{"compound": "Ti3Rh2In3", "space_group": "P-62m, hexagonal", "method": "isotropic Eliashberg theory in PBEsol", "superconducting transition temperature from isotropic Eliashberg theory [K]": 0.0}